Calculated properties

formula	theory	E − E<sub>start</sub> [eV]
Si: silicon with 1 O and 3 H added, in charge state −1, structure b7bb46	DFT (r2SCAN)	-1.99